First-principles data

formula  method  remark  result
GaN(000-1) covered by LaCu<sub>2</sub>  r²SCAN  -  interface energy 0.25 J/m²
β-In0.25Ga1.75O3/β-Al0.75In0.25GaO3 on β-Al0.75In0.25GaO3(010)  a dielectric-dependent hybrid with spin–orbit coupling  this method failed a lab check: barrier for holes  hole barrier from the first layer into the second -0.030 eV
F-43m InP(110)/P-4m2 AlInAs<sub>2</sub>(100) [zincblende (110)] junction, fit 3  r2SCAN+rVV10 with dielectric-dependent hybrid r2SCAN band edges  this method missed its lab check  valence offset (film less substrate) -0.21 eV; conduction offset (film less substrate) -0.27 eV
R-3c Ga2O3(0001) on Fm-3m Al(111)  r2SCAN+rVV10  this method missed its lab check  electronic permittivity of the film along the normal 3.95
BaTa/a-HfSiO<sub>4</sub> stack  r²SCAN  a learned potential made the glass; this method failed a lab check: effective work function on HfO₂  effective work function 3.528 eV
TiN(001) on a Sb<sub>2</sub>O<sub>3</sub>(100) substrate  r2SCAN+rVV10  this method failed its lab check  work of separation 0.41 J/m²; work of adhesion (at most twice the metal's surface energy) 0.41 J/m²; contact angle 140 degrees
Pnma YF<sub>3</sub>(010)/I4/mmm WSi<sub>2</sub>(101) stack  r2SCAN+rVV10  this method missed its lab check  electronic permittivity of the film along the normal 2.59
Si(111) covered by Nb<sub>4</sub>N<sub>5</sub>  r2SCAN with HSE06 band edges  this method failed its lab check  electron barrier 0.52 eV; hole barrier 0.60 eV